Calculated properties

When 3-fold coordinated V<sub>O</sub> in polar-phase HfO<sub>2</sub> for Δμ(O) = −2.1 eV is calculated with r2SCAN (Freysoldt), the trap depth E<sub>t</sub> for the first electron is 2.23 eV, the relaxation energy of the first added electron is 1.04 eV, the optical trap depth of the first electron is 3.27 eV and the binding energy E<sub>bind</sub> is 0.000 eV.